Computed values

Within DFT-r2SCAN, BaAg (#62) (r2SCAN-relaxed structure, b < c < a) is found to have a (ρ₀λ)_a, constant mean free path of 31.4 ×10⁻¹⁶ Ω m², a b-axis ρ₀λ figure of merit in the constant-mean-free-path approximation of 24.6 ×10⁻¹⁶ Ω m², a resistivity–mean free path product for transport along c, constant-λ approximation of 31.4 ×10⁻¹⁶ Ω m² and a ratio λ/⟨σ⟩ of mean free path to direction-averaged conductivity (constant λ) of 28.8 ×10⁻¹⁶ Ω m². Within DFT-r2SCAN, Rh₅Ge₃ (#55) (geometry optimized at the r²SCAN level, axis convention c < a < b) is found to have a (ρ₀λ)_a, constant mean free path of 18.9 ×10⁻¹⁶ Ω m², a b-axis ρ₀λ figure of merit in the constant-mean-free-path approximation of 28.9 ×10⁻¹⁶ Ω m², a resistivity–mean free path product for transport along c, constant-λ approximation of 15.8 ×10⁻¹⁶ Ω m² and a ratio λ/⟨σ⟩ of mean free path to direction-averaged conductivity (constant λ) of 19.9 ×10⁻¹⁶ Ω m². Within LAK, V₂AlC MAX phase (#194) (remark: not checked against measurements) is found to have a (ρ₀λ)_a, constant mean free path of 8.78 ×10⁻¹⁶ Ω m², a resistivity–mean free path product for transport along c, constant-λ approximation of 31.4 ×10⁻¹⁶ Ω m² and a direction-averaged ρ₀λ product (constant mean free path approximation) of 11.6 ×10⁻¹⁶ Ω m². Within DFT-HSE06, La₂B₃Br (#187) (r2SCAN-optimized geometry) is found to have a (ρ₀λ)_a, constant mean free path of 45.2 ×10⁻¹⁶ Ω m², a resistivity–mean free path product for transport along c, constant-λ approximation of 48.8 ×10⁻¹⁶ Ω m² and a ratio λ/⟨σ⟩ of mean free path to direction-averaged conductivity (constant λ) of 46.3 ×10⁻¹⁶ Ω m². Within DFT-PBEsol, La4CoCd (F-43m) (r2SCAN structure) is found to have a ρ₀ × λ, isotropic constant electron mean free path of 43.5 ×10⁻¹⁶ Ω m². Within LAK, Zr₅ZnSn₃ (#193) (r2SCAN-optimized geometry) is found to have a (ρ₀λ)_a, constant mean free path of 39.5 ×10⁻¹⁶ Ω m², a resistivity–mean free path product for transport along c, constant-λ approximation of 11.3 ×10⁻¹⁶ Ω m² and a ratio λ/⟨σ⟩ of mean free path to direction-averaged conductivity (constant λ) of 21.6 ×10⁻¹⁶ Ω m². cubic CsAuCl₃ (r2SCAN-optimized geometry) was studied in r2SCAN with spin–orbit coupling (remark: without dispersion, so weakly bound layers or chains may lie too far apart), where its ρ₀ × λ, isotropic constant electron mean free path equals 30.6 ×10⁻¹⁶ Ω m². Within DFT-HSE06, LiPt (P-6m2) (r2SCAN structure) is found to have a (ρ₀λ)_a, constant mean free path of 7.13 ×10⁻¹⁶ Ω m², a resistivity–mean free path product for transport along c, constant-λ approximation of 32.1 ×10⁻¹⁶ Ω m² and a ratio λ/⟨σ⟩ of mean free path to direction-averaged conductivity (constant λ) of 9.63 ×10⁻¹⁶ Ω m².